DFT results

At the PBEsol (partly with r2SCAN force constants) + T-matrix level, Cu on Si's site in 3C-SiC [F-43m] (neutral, 3 unpaired electrons) (remark: not checked against measurements; leaves out scattering by the defect's spin or reorientation; from a small supercell, whose images affect the defect strongly) shows a resonant phonon-scattering frequency of 5.0 THz.